At the r2SCAN+rVV10 on rescaled r2SCAN geometries level, F bound to the N vacancy in Ta4N5 (space group I4/m) (lowest-energy N site, F coordinated by 4 Ta and 12 N) (remark: not checked against measurements; includes the vacancy's move to another kind of site) shows a binding energy of interstitial F to the vacancy (positive if they attract, without zero-point energy) of 3.00 eV and a binding energy of interstitial F to the vacancy (positive if they attract, with zero-point energy from r2SCAN) of 3.03 eV.